Computed values

| compound | space group | system | functional | remark | result |
|---|---|---|---|---|---|
| MnCsFrF₅ | Pmmm, orthorhombic | using the FrRbMnF₅ cell parameters | HSE06 | - | theoretical band gap 4.20 eV |
| FeLuSi | Cmcm, orthorhombic | - | PBEsol | - | theoretical band gap 0.00 eV |
| C₂Cl₁₆Si₆ | P1̄, triclinic | under 4.5 GPa pressure | PET-MAD-S 1.6+D3(BJ) (machine-learned potential) | without LO-TO splitting | highest zone-center phonon frequency 912 cm⁻¹ |
| monoclinic magnesium tungstate | - | under uniaxial strain of -0.75% in the [100] direction | PBEsol | - | longest distance from W to its first shell of neighbours 2.121 Å; mean transverse strain 0.228 % |
| InGa₃N₂As₂ | Pm, monoclinic | - | r²SCAN | - | formation energy -0.23 eV per atom |
| TaAuF₆ | R3̄, rhombohedral | - | HSE06 | - | theoretical band gap 3.63 eV |
| Zr₅Si₄ | R3̄m, rhombohedral | - | WC | - | theoretical band gap 0.00 eV |
| Au₇Cr₃ | C2/m, monoclinic | - | r²SCAN | not the ground state | theoretical band gap 0.00 eV |